First-principles data

crystal  space group  case  functional  result
Zn5S2Se2Te  Imm2  -  DFT-LDA  formation energy -0.57 eV/atom
hexagonal diamond silicon  P6_3/mmc, No. 194  +0.8% [0001] uniaxial strain  PET-OMAD-S (machine-learned potential)  lowest optical phonon at the zone centre (negative if imaginary) 89.77 cm⁻¹
ordered PbHf0.5Ti0.5O3  Pmm2, No. 25  +0.75% [010] uniaxial strain  GGA-PBE  longest distance from Ti to its first shell of neighbours 2.057 Å; mean transverse strain -0.304 %
ordered Ga0.75Al0.25P0.5Sb0.5  Pmm2, No. 25  -  SevenNet-0 (machine-learned potential)  shear modulus (Hill average) 20.43 GPa; Young's modulus (Hill average) 54.66 GPa
K2MoCl3Br3  R3m, No. 160  -2.25% [0001] uniaxial strain  GGA-PBE  density of states within about 0.2 eV of the Fermi level 0.611 states/eV per atom; spin polarisation near the Fermi level 100 %; largest spin moment on one atom 1.630 μB; energy relative to the unstrained cell 1.108 meV/atom; uniaxial stress, positive in tension -0.424 GPa
H2CoO2  Cm  -  DFT-LDA  magnetic moment 0.60 μB/atom
ordered GaP0.25As0.75  Pmm2, No. 25  -  GFN1-xTB (tight binding)  lowest optical phonon at the zone centre (negative if imaginary) 60.57 cm⁻¹
PdPt2Ni9  P4/mmm, No. 123  -  GGA-PBE  density of states within about 0.4 eV of the Fermi level 1.512 states/eV per atom; spin polarisation near the Fermi level -59.79 %; largest spin moment on one atom 0.741 μB